Computed values

Compound, Symmetry, System, Functional, Remark, Result
α-quartz SiO2, -, "point defect Pt_{i}, charge +1, spin 1/2, about C2 symmetry, nucleus: O with 2 Si at 1.61 to 1.62 Å, 3.28 Å from the atom with the most spin, mean of 2 alike", HSE06, -, isotropic ¹⁷O hyperfine coupling a -0.89 MHz; axial ¹⁷O hyperfine coupling b (A∥ = a + 2b) -0.50 MHz; quadrupole coupling eQVzz/h of ¹⁷O -5.54 MHz; field-gradient asymmetry η 0.14; net spin on the atom (in its Voronoi cell) 0.003 electrons; net p spin on the atom (in its PAW sphere) 0.001 electrons
AlAs, F-43m, "Frank partial of interstitial type, Burgers vector 1/3⟨111⟩, line along ⟨110⟩, fault plane (111), lowest core structure found, dipole array with cores 19 Å apart", HSE06 on r2SCAN geometries, "this method missed its lab check; the cell has little or no gap, so it may not be converged", "highest filled level above the bulk valence band (over both cores, with a bulk gap of 2.09 eV) 1.06 eV; lowest empty level above the bulk valence band (over both cores, with a bulk gap of 2.09 eV) 1.31 eV"
gas-phase reaction [Sn(OH)4]2 → 2 Sn(OH)4, -, -, r2SCAN-D4//PBE0-D3(BJ), not checked against measurements, dissociation enthalpy at 298 K 133.4 kJ/mol
monoclinic ZrO2, P21/c, "P on O's site, on the 4e site with 3 Zr + 1 O neighbours at a mean 2.21 Å, with the pure elements as reservoirs", rev-vdW-DF2 with HSE06 band edges, not checked against measurements, formation energy with Fermi level in mid gap 6.63 eV; most stable charge with Fermi level in mid gap 3 e
bare Ru(0001), -, "ordered monolayer of the carboxylic acid C3H6O2 (R-COOH → RCOO* + ½ H2, R = ethyl), 5.29 molecules per nm², 1 per cell", rev-vdW-DF2, -, mean number of bonds to the surface 2 per molecule; mean bond length from the molecule's O to the surface's Ru 2.10 Å
bare W(110), -, "reaction Mo(MeCp)(CO)2(NO) → O* + C8H7MoNO2* (Mo(MeCp)(CO)2(NO) = dicarbonyl(methylcyclopentadienyl)(nitrosyl)molybdenum) at a full inhibitor layer of aniline (bound by aniline → C6H6N* + ½ H2; 2.0 per nm²), 1.48 nm² cell, gas at 10 Pa", transition-state theory on r2SCAN+rVV10, not checked against measurements; an upper limit; with estimated vibrations, "log10 of the net rate per site in s⁻¹, ignoring competing reactions (150 °C) 4.2; log10 of the net rate per site in s⁻¹, ignoring competing reactions (250 °C) 4.2; log10 of the net rate per site in s⁻¹, ignoring competing reactions (350 °C) 4.1"
"orthorhombic antipolar Hf0.5Zr0.5O2 (space group No. 61, Pbca) containing calcium on 3.12% of its cation sites and charge-balancing oxygen vacancies on 1.56% of its O sites", -, "coherent with the (001) plane of the polar phase at 0% biaxial strain, in its own most stable orientation, one SQS supercell (Zr16Hf15CaO63)", LDA, not checked against measurements, energy relative to the polar Pca21 film -12.2 meV per formula unit
magnesium oxide (MgO), Fm-3m, "H_{i}-H_{i}, charge +1, spin 1/2, about D2h symmetry, nucleus: H with 1 O at 1.11 Å, 1 H at 1.27 Å and 2 Mg at 1.91 Å, part of the defect, 1.11 Å from the atom with the most spin, mean of 2 alike", HSE06, this charge is never the stable one, principal ¹H hyperfine value (smallest in size) 80.0 MHz; principal ¹H hyperfine value (middle in size) 86.0 MHz; principal ¹H hyperfine value (largest in size) 213 MHz
the aqueous oxidation of the Si-H bond of SiH(SiH3)2-H (a cluster model of silicon) by H2O2 with F⁻, -, "3 further explicit waters, etchant at 1 mol/L, its parts already together, multistep oxidation", LC-ωPBE-D3(BJ)/SMD//B3LYP-D4, this method missed its lab check; the change with temperature is unreliable, "log10 of the Eyring rate per bond in s⁻¹ (80 °C, 1 mol/L of preassociated etchant) -10.3"
non-crystalline Si3N4 with 4.3 surface NH2 and 4.3 surface NH per square nanometer, -, "reaction [C6H4N3]* + Hf(NMe2)4 → NMe2* + [C6H4N3]Hf(NMe2)3 (Hf(NMe2)4 = tetrakis(dimethylamido)hafnium) at a full inhibitor layer of benzotriazole (bound by benzotriazole + NH2* → C6H4N3* + NH3; 3.4 per nm²), A = 1.16 nm², P = 10 Pa", transition-state theory on optB88-vdW//r2SCAN+rVV10, "not checked against measurements; from a constrained structure, not a true saddle; its edge-sharing tetrahedra may be unusually reactive; one patch of a glass that a learned potential made; the final products' energy is unknown; the slab has a lower form; with estimated vibrations", "log10 of the net rate per site in s⁻¹, ignoring competing reactions (150 °C) -34.2; log10 of the net rate per site in s⁻¹, ignoring competing reactions (250 °C) -29.0; log10 of the net rate per site in s⁻¹, ignoring competing reactions (350 °C) -25.4"
substitutional N at a top-layer Si site of the Si-terminated TaSi2(10-12) surface, -, N moves off-site on relaxation, r2SCAN+rVV10 on rescaled rev-vdW-DF2 geometries, the same calculation in rev-vdW-DF2 missed its lab check on pure metals, "substitution energy (N taken from gaseous NH3 minus 3/2 H2, Si returned to solid Si) 1.39 eV; segregation energy (from the like site 4.2 Å deep, negative if this site is favored) -1.79 eV"
ligand redistribution TiF4(g) + Si2H6(g) → TiHF3(g) + SiH3SiH2F(g), -, -, ωB97X-D3(BJ), -, reaction entropy at 298 K and 1 bar 29.1 J/(mol K); zero-point contribution to the reaction enthalpy -1.4 kJ/mol
"(La,Nb)-codoped HfO2 in the non-polar Pbcn phase, with La on 3.12% and Nb on 3.12% of cation sites", -, "fully relaxed Hf30LaNbO64 supercell, one special quasi-random structure", r2SCAN, not checked against measurements, energy relative to the polar Pca21 phase 12.2 meV per formula unit
isolated neutral Xe–La atom pair, -, energetically most favorable electronic state identified, scalar-relativistic r2SCAN, -, energy of the next electron configuration found above the lowest (1 Å apart) 0.73 eV; energy of the next electron configuration found above the lowest (1.1 Å apart) 0.54 eV; energy of the next electron configuration found above the lowest (1.2 Å apart) 0.19 eV; energy of the next electron configuration found above the lowest (1.3 Å apart) 0.05 eV; energy of the next electron configuration found above the lowest (1.4 Å apart) 0.17 eV; energy of the next electron configuration found above the lowest (1.5 Å apart) 0.30 eV
monoclinic HfO2, P21/c, "F_{O}-Vac_{O}, 4-fold Hf-coordinated O site (mean distance 2.20 Å) and 3-fold Hf-coordinated O site (mean distance 2.08 Å), total magnetic moment 1 μB for q = 0 and 0 μB for q = -1", HSE06 + one-dimensional multiphonon theory, "near or past the s-wave limit, so it only shows fast capture; such values missed their lab check badly, and real capture can be far faster", direct multiphonon capture cross-section at 300 K (electron capture at charge 0) 8e-15 cm²; direct multiphonon capture cross-section at 150 K (electron capture at charge 0) 1.1e-14 cm²; direct multiphonon capture cross-section at 450 K (electron capture at charge 0) 7e-15 cm²; direct multiphonon capture coefficient at 300 K (electron capture at charge 0) 7.5e-08 cm³/s; activation energy of the capture cross-section near 300 K (electron capture at charge 0) -0.01 eV
gas-phase dissociative electron attachment e⁻ + SnMe(OMe)3 → SnMe(OMe)2 + OCH3⁻, -, -, B2GP-PLYP-D3(BJ)//ωB97X-D3(BJ), not checked against measurements, thermochemical threshold energy at 0 K 1.80 eV